Calculated properties

The reaction In-O + H2O → In-OH + H-O of one molecule with one In-O bond in InGaZnO₄ (amorphous) (at one 2.12 Å bond picked for a low transition state, with the attacked In bonded to 6 O, and the leaving O to 1 Zn and 2 In at angles of 116° and 138° to the bond, with the molecule beside it, before it reacts) was studied in r2SCAN+rVV10 (remark: a learned potential made the glass; other bonds change too), where its Bader charge of the attacked In equals 1.94 e, its Bader charge of the leaving O equals -1.27 e, its Bader charge of the molecule's O equals -1.33 e and its Bader charge of the transferred H equals 0.65 e.

Within r2SCAN+rVV10, the reaction In-O + H2O → In-OH + H-O of one molecule with one In-O bond in In₂O₃ (amorphous) (at one 2.23 Å bond picked as typical, with the attacked In bonded to 6 O, and the leaving O to 4 In at angles of 101°, 103° and 114° to the bond, at the transition state) (remark: a learned potential made the glass; other bonds change too) is found to have a Bader charge of the attacked In of 1.96 e, a Bader charge of the leaving O of -1.32 e, a Bader charge of the molecule's O of -1.33 e and a Bader charge of the transferred H of 0.65 e.